DFT results

[DD-PBE0] intact O2 molecule in the interstitial space of amorphous In–Ga–Zn oxide (In/Ga/Zn = 5/1/6), at a site beside a void where it rests at charge 0 as a triplet O2 molecule, with O bonded to Zn at 2.33 Å, and O bonded to In at 2.56 Å, Fermi level at the conduction band minimum, against O2 gas (remark: a learned potential made the glass; not checked against measurements, and a related check on crystals missed; without dispersion; one site in one model; includes a lasting rearrangement of the glass): formation energy (charge -1) = 0.45 eV
[r2SCAN+rVV10//rev-vdW-DF2] Al(CH3O)I(ads) on Al3Ta(110) with Al termination (remark: the same calculation in rev-vdW-DF2 missed its lab check): formation energy (against Al(s), CH4(g), H2O(g), HI(g) and H2(g)) = -2.33 eV